Calculations on Bi4SeS3Cl4 (Pm) with rev-vdW-DF2 yield an average electron effective mass of 0.44 m_0.

With r²SCAN, we obtain for a tin substitutional on aluminum (Sn_{Al}) (site 1 of 2) in Zn3Al2Se6 (zinc aluminum selenide) (R3) (1 in 8) a cell length a of 6.908 Å, a unit-cell parameter c of 19.36 Å, a ⟨d_NN⟩ (dopant site, 4-fold coordination) of 2.713 Å and a volume change per atom of 1.254 %.

Calculations on a neutral indium-on-tellurium antisite defect (In_{Te}) (site 2 of 3) in Ba2InTe4 (barium indium telluride) (P2_1/m) (28-atom cell) with r2SCAN+D4 (remark: doubtful) yield a density of states N(E) averaged over approximately E_F ± 0.4 eV of 0.172 states/eV per atom.

With HSE06, we obtain for the (100) surface of Fe-Ni compound Fe3Ni2 (Pmna) (4.0 Å film) (remark: doubtful: the cells may be in different spin or electronic states, so their differences needn't come from the stated change) a total magnetic moment per atom of 2.1 μ_B/atom.

Calculations on a (110) film of Ti-Ta-W-Al compound TiTaWAl (about 12 Å thick, with Ga for the outermost Al) with HSE06 yield an electron work function of 4.9 eV.

Calculations on Si7C3 (Cm) with r2SCAN+D3(BJ)-ATM yield a density of states N(E) averaged over approximately E_F ± 0.4 eV of 0.113 states/eV per atom.

Calculations on the (100) surface of Ca-Pt-Cu-Ga compound CaPtCuGa2 (P4/nmm) (8.5 Å film) with HSE06 yield a theoretical energy gap of 0.0 eV.

Calculations on a gold substitutional on nickel (Au_{Ni}) in Hf-Pd-Ni-Al compound HfPdNiAl (P6_3mc) (1 in 8) with PET-OMat-S (machine-learned potential) yield a substitution energy of 0.1 eV.

With MACE-MPA-0 (machine-learned potential), we obtain for a selenium substitutional on oxygen (Se_{O}) (next to 2 Si) in Bi2Si3O9 (P6_3/m) (1 in 18) a substitution energy of 4.8 eV.

Calculations on a gallium substitutional on indium (Ga_{In}) in InAsS4 (I-4) (1 in 5) with HSE06 (remark: doubtful: it includes the strain energy of another functional's geometry) yield a substitution energy of -0.2 eV.

With r2SCAN+rVV10, we obtain for a neutral Pd vacancy (next to 6 Ag and 6 Pd) in Pd5Ag4 (I4/mmm) (27-atom cell, Ag-rich) a defect formation enthalpy ΔH_f of 1.3 eV.

Calculations on Eu2PBr (11-20) (R-3m) (8.4 Å film) with r²SCAN (remark: doubtful) yield an electron work function of 2.5 eV.